{"formula": "RbHgBi", "sg": "P63/mmc", "xc": "r2SCAN", "mass density [g/cm^3]": 6.87, "cohesive energy of the solid [eV/atom]": 1.56, "DOS(EF) [per eV per atom]": 0.07}
{"formula": "OsNa3N3", "sg": "No. 36", "xc": "r2SCAN", "mass density [g/cm^3]": 4.81, "cohesive energy of the solid [eV/atom]": 3.76, "DOS(EF) [per eV per atom]": 0.067}
{"formula": "CaCoO3", "sg": "P21/c", "xc": "r2SCAN+U", "mass density [g/cm^3]": 4.56, "energy relative to competing phases [meV/atom]": 82}
{"formula": "Rb4V2O7", "sg": "C2/m", "xc": "r2SCAN+rVV10", "mass density [g/cm^3]": 3.80, "energy relative to competing phases [meV/atom]": -13, "cohesive energy of the solid [eV/atom]": 5.04}
{"formula": "Bi2SeS2", "sg": "No. 166", "xc": "r2SCAN+rVV10", "mass density [g/cm^3]": 6.86, "energy relative to competing phases [meV/atom]": 42, "cohesive energy of the solid [eV/atom]": 3.20}
{"formula": "WCaO4", "sg": "No. 13", "xc": "r2SCAN", "mass density [g/cm^3]": 6.27, "energy relative to competing phases [meV/atom]": 32, "cohesive energy of the solid [eV/atom]": 6.41, "expt.": "WCaO4 (scheelite, I41/a): density = 6.1 g/cm³ (specific gravity)"}
{"formula": "TcTi2O6", "sg": "No. 136", "xc": "r2SCAN+U", "mass density [g/cm^3]": 5.00, "energy relative to competing phases [meV/atom]": 12}
{"formula": "NaCuC2N2", "sg": "No. 194", "xc": "r2SCAN", "mass density [g/cm^3]": 2.34, "energy relative to competing phases [meV/atom]": 189, "cohesive energy of the solid [eV/atom]": 5.02}
{"formula": "KClO4", "sg": "No. 11", "xc": "PBE", "mass density [g/cm^3]": 2.29, "energy relative to competing phases [meV/atom]": 40, "cohesive energy of the solid [eV/atom]": 3.09, "expt.": "KClO4 (Pnma): density = 2520 kg/m³, or 2.52 g/cm³ (298 K)"}
{"formula": "ZrCuSiAs-type MnLaAsO", "xc": "r2SCAN", "mass density [g/cm^3]": 6.15, "cohesive energy of the solid [eV/atom]": 5.42}
{"formula": "Sr2LaI7", "sg": "P21/m", "xc": "r2SCAN+rVV10", "mass density [g/cm^3]": 4.42, "energy relative to competing phases [meV/atom]": 66, "cohesive energy of the solid [eV/atom]": 3.64}
{"formula": "Ga2Te3", "sg": "No. 9", "xc": "PBE", "mass density [g/cm^3]": 5.26, "energy relative to competing phases [meV/atom]": -1, "cohesive energy of the solid [eV/atom]": 2.82, "expt.": "Ga2Te3 (F-43m): cohesive energy = 3.04 eV per atom (heats of formation); Ga2Te3 (zinc blende, F-43m): density = 5.57 g/cm³"}
{"formula": "Ag2MnPdF6", "sg": "P21/c", "xc": "r2SCAN+U", "mass density [g/cm^3]": 5.96, "energy relative to competing phases [meV/atom]": 32}
{"formula": "ScBe2CN", "sg": "P3m1", "xc": "r2SCAN", "mass density [g/cm^3]": 3.41, "cohesive energy of the solid [eV/atom]": 5.76}
{"formula": "BaZr2SnS6", "sg": "Pmn21", "xc": "r2SCAN", "mass density [g/cm^3]": 4.33, "energy relative to competing phases [meV/atom]": 40, "cohesive energy of the solid [eV/atom]": 5.11}
{"formula": "Sn2Zn2LaNa", "sg": "No. 194", "xc": "r2SCAN", "mass density [g/cm^3]": 6.14, "energy relative to competing phases [meV/atom]": 45, "cohesive energy of the solid [eV/atom]": 2.86, "DOS(EF) [per eV per atom]": 0.28}